Computed values

monoclinic Ga2O3, pair made of calcium replacing gallium and a gallium vacancy, first Ga site 4-coordinate by O, mean 1.84 Å, second Ga site 6-coordinate by O, mean 2.00 Å, spin-only moments 0 μB (charge -2) and 1 μB (charge -3), charge -2 in a higher-lying local minimum by r2SCAN meta-GGA (remark: one charge is never the lowest (negative U); may be a broken-symmetry spin state; the pair isn't bound at some charges; an unsure charge correction; such values missed their lab check) -> effective phonon frequency ħΩ for charge state -2 in the -2/-3 configuration coordinate diagram 29 meV, reorganisation energy λ for q = -3, starting at the q = -2 equilibrium geometry 0.92 eV, Huang–Rhys factor in charge state -3, starting from the geometry of charge state -2 19, effective phonon frequency ħΩ for charge state -3 in the -2/-3 configuration coordinate diagram 40 meV, emission FWHM at 0 K for electron capture in charge state -2 0.48 eV
InGaZnO4 [P2/m, no. 10], pair made of a zinc-on-gallium antisite and a gallium vacancy, no cation disorder, net spin moment 3 μB in charge state +1 and 2 μB in charge state 0, charge state +1 being a metastable configuration by r2SCAN meta-GGA (remark: the same atoms are lower as another defect; one charge would lose its carrier to a band; one vibration describes it poorly; such values missed their lab check) -> effective phonon frequency ħΩ for charge state +1 in the +1/0 configuration coordinate diagram 11 meV, Huang–Rhys factor in charge state 0, starting from the geometry of charge state +1 13, effective phonon frequency ħΩ for charge state 0 in the +1/0 configuration coordinate diagram 14 meV, emission FWHM at 0 K for electron capture in charge state +1 0.32 eV
HfZrO4 [Pc, no. 7], pair made of magnesium replacing hafnium and an oxygen vacancy, 2Hf+1Zr-coordinated O site (mean 2.11 Å), net spin polarization 0 μB in the +2 charge state and 1 μB in the +1 charge state by HSE06 hybrid DFT (remark: one charge is never the lowest (negative U); one vibration describes it poorly; such values missed their lab check) -> effective phonon frequency ħΩ for charge state +2 in the +2/+1 configuration coordinate diagram 64 meV, effective phonon frequency ħΩ for charge state +1 in the +2/+1 configuration coordinate diagram 27 meV
wurtzite AlN [P6_3mc, no. 186], carbon replacing aluminum, N↑ − N↓ equivalent to 1 μB at q = +2 and 0 μB at q = +1 by DD-r2SCAN (remark: one vibration describes it poorly; such values missed their lab check) -> effective phonon frequency ħΩ for charge state +2 in the +2/+1 configuration coordinate diagram 53 meV, Huang–Rhys factor in charge state +1, starting from the geometry of charge state +2 17, effective phonon frequency ħΩ for charge state +1 in the +2/+1 configuration coordinate diagram 76 meV, emission FWHM at 0 K for electron capture in charge state +2 0.41 eV
hafnon (HfSiO4), titanium replacing hafnium, N↑ − N↓ equivalent to 1 μB at q = +1 and 0 μB at q = 0 by DD-r2SCAN (remark: such values missed their lab check) -> effective phonon frequency ħΩ for charge state +1 in the +1/0 configuration coordinate diagram 33 meV, reorganisation energy λ for q = 0, starting at the q = +1 equilibrium geometry 1.67 eV, Huang–Rhys factor in charge state 0, starting from the geometry of charge state +1 43, effective phonon frequency ħΩ for charge state 0 in the +1/0 configuration coordinate diagram 35 meV, emission FWHM at 0 K for electron capture in charge state +1 0.61 eV